Computed values

HISS gives PtZnLa<sub>2</sub>O<sub>6</sub> in P2<sub>1</sub>/c a computed band gap of 4.28 eV.